Computed values

rev-vdW-DF2 run on Ta((CH3)3CN)N adsorbed on N-terminated ε-TaN(10-11) finished: shortest bond from adsorbate Ta to surface N = 2.03 Å, shortest bond from adsorbate Ta to surface Ta = 2.69 Å, shortest bond from adsorbate N to surface Ta = 2.02 Å, longest C-C bond length within the adsorbate = 1.55 Å, Ta-C bond length within the adsorbate = 2.66 Å, longest Ta-N bond length within the adsorbate = 2.04 Å